Calculated properties

W2VSnS8 (Imm2, orthorhombic), (010)-plane biaxial strain: -2.25%, cell clamped out of plane by r²SCAN+rVV10 → total magnetic moment per atom 0.1 Bohr magnetons per atom
RaMnTeO6 (P312), at 6 GPa by DFT-PBEsol → total magnetic moment per atom 0.3 Bohr magnetons per atom
CsUAuTe3 (Cmcm), +1.2% biaxial strain in the (010) plane by DFT (LDA) → total magnetic moment per atom 0.3 Bohr magnetons per atom
Mo2Ir3Co3 (P-6m2) by DFT-r2SCAN → total magnetic moment per atom 0.5 Bohr magnetons per atom